When Ge3SiO8 [Cmmm] is calculated with G0W0 with the Bethe-Salpeter equation (from r2SCAN), the calculated optical gap by G0W0 and the Bethe-Salpeter equation is 5.02 eV, the energy of the lowest direct exciton by G0W0 and the Bethe-Salpeter equation is 5.02 eV and the calculated binding energy of the exciton that the optical gap counts is 0.26 eV.